DFT results

[r2SCAN+rVV10] PtSe8Sn2Zr in No. 5, free-standing 2D crystal, 2-layer slab: electron effective mass = 0.83 m_e
[HSE12s] Ga3RhSc4, (110) slab, ca. 9 Å thick, outermost gallium exchanged for aluminum: work function = 3.9 eV
[r2SCAN] Ni9TiZn2 in No. 123, neutral Zn vacancy (V_Zn), 48 atoms per supercell: density of states within about 0.4 eV of the Fermi level = 0.770 states/eV per atom, spin polarisation near the Fermi level = -54.51 %, largest spin moment on one atom = 0.605 μB
[HSEsol] MgRhZn in No. 107, Ga replacing Zn (Ga_Zn), substitution level 1/9: density of states within about 0.4 eV of the Fermi level = 0.215 states/eV per atom
[HSE06] CdMgSSe in No. 31: volume = 26 Å³/atom
[HSEsol+SOC] Mo2Ta3W(100) slab in No. 65, thickness t = 11.5 Å: calculated band gap = 0.0 eV
[MACE-MPA-0 (machine-learned potential)] CaGe2N4Zn in No. 82: bulk modulus = 134 GPa
[rev-vdW-DF2] Al2CuISe3(010) slab in No. 8, thickness t = 3.9 Å (remark: doubtful: it includes the strain energy of another functional's geometry): surface energy = 0.4 J/m2
[PET-OMat-S (machine-learned potential)] Cs2F6Fe(11-20) slab in No. 164, thickness t = 12.2 Å: surface energy = 0.2 J/m2
[MS1] Au4BaCa2In4Sr in No. 12 (remark: doubtful: it includes the strain energy of another functional's geometry): formation energy = -0.7 eV/atom
[PBEsol] Al2Fe8Si(001) slab in No. 12, thickness t = 5.3 Å: work function = 4.0 eV
[HSE06] MgO4Zn3 in No. 139: volume = 10 Å³/atom